DFT results

With rSCAN, we obtain for ordered HfSn0.5Ge0.5O4 [I-4m2, no. 119] (remark: doubtful: it includes the strain energy of another functional's geometry) an E_form of -2.76 eV per atom.
Calculations on ordered Hf0.5Ti1.5Ga [Pmc2_1, no. 26] with GGA-PBEsol yield an E_form of -0.37 eV per atom.
With MS0, we obtain for Br4Fr3K [Cmmm, no. 65] an E_form of -1.92 eV per atom.
Calculations on Mo4Se10Ta [P1, no. 1] with rVV10 yield an E_form of -0.62 eV per atom.
Calculations on Ag4CdGe2S7 [Cc, no. 9] with HSE06 hybrid DFT (remark: doubtful: it includes the strain energy of another functional's geometry) yield an E_form of -0.38 eV per atom.
Calculations on ordered Ba0.5Ca0.5Mg2Au3 [I4/mmm, no. 139] with TPSS (remark: doubtful: it includes the strain energy of another functional's geometry) yield an E_form of -0.54 eV per atom.
Calculations on Ca8CuNi3 [Pm, no. 6] with r2SCAN meta-GGA yield an E_form of -0.08 eV per atom.
With r2SCAN+D3(BJ), we obtain for TaSiTe [P4/nmm] an E_form of -0.44 eV per atom.